{"formula": "cubic FeTe2", "sg": "Pa-3", "xc": "r2SCAN+rVV10", "D_calc [g/cm³]": 7.28, "energy relative to competing phases [meV atom⁻¹]": 46, "E_coh [eV per atom]": 3.37, "electronic DOS g(EF) [per eV per atom]": 0.56, "lab value": "FeTe2 (Pnnm): cohesive energy 3.02 eV per atom (atomization enthalpy at 298 K, from formation enthalpy); FeTe2 (frohbergite, Pnnm): density 8.057 g/cm³ (calculated from X-ray cell)"}